{"formula": "antimony selenoiodide", "sg": "Pnma", "case": "substitutional sulfur impurity at the selenium site (S_Se), sublattice concentration 1/8", "xc": "PBE+D3(BJ)", "lattice constant a [Å]": 8.599, "unit cell dimension b [Å]": 4.104, "cell length c [Å]": 10.38, "avg. dopant–NN distance (3 neighbors) [Å]": 2.634, "change in average atomic volume [%]": -0.684}
{"formula": "CoAl6", "sg": "Immm", "case": "(010) surface, 3.8 Å film", "xc": "PBE", "surface energy σ [J/m^2]": 1.08}